Within PET-OMat-S (machine-learned potential), orthorhombic SnHgSeTe [Pmm2] (+3% uniaxial strain along [010]) is found to have a strain energy per atom of 5.184 meV per atom and a uniaxial stress (tension positive) of 1.804 GPa.